Calculated properties

crystal, system, theory, remark, "overall reaction energy, separated reactants to separated products [eV]", ΔE_des of the gaseous product [eV]
(01-12) GaF3 at the fivefold site, "ligand transfer F* + SiCl3(CH3) → Cl* + SiFCl2(CH3), which hands Cl to a top Ga atom (originally bonded to 5 F), simulation cell with a 2.01 nm² cross-section parallel to the surface", ωB97M-V//r2SCAN+rVV10, not checked against measurements; the ligand ends on another atom, -0.76, 0.69